Simulation summary

[HSE12s] MnPd3 (P63/mmc), neutral O interstitial, 24-atom cell: electronic density of states near the Fermi level (within about 0.4 eV) = 0.397 states/eV per atom, spin polarisation near the Fermi level = -46.31 %, M_tot per cell = 31.77 Bohr magnetons, largest local magnetic moment (spin contribution) = 4.548 Bohr magnetons
[MACE-MPA-0 (machine-learned potential)] SrCu7O12 (Im-3), neutral Cu vacancy (4-fold site), 40-atom cell, from the pure elements: formation energy = 4.57 eV
[DFT (r2SCAN)] AuLa2Sb4 (P-4m2): electronic density of states near the Fermi level (within about 0.4 eV) = 0.428 states/eV per atom
[DFT-PBEsol] CoMo6 (I4/mmm): net magnetization = 0.23 Bohr magnetons per atom
[DFT-PBEsol] Pd2AsTe (P21/c), antimony substitutional on arsenic (Sb_As), 1 in every 8 substituted: energy of substitution = -0.12 eV
[DFT-PBEsol] Au3Na2KP2 (R-3m), neutral phosphorus vacancy (V_P), 32-atom cell, chemical potentials of the pure elements (remark: doubtful): formation energy = 1.61 eV
[DFT (r2SCAN)] Al3AgNi (R3m), neutral nickel antisite on the aluminum site (Ni_Al) (next to 3 Ni), 35-atom cell, chemical potentials of the pure elements: formation energy = -0.06 eV
[hybrid DFT (HSE06)] LuYGe2O7 (C2): calculated band gap = 5.75 eV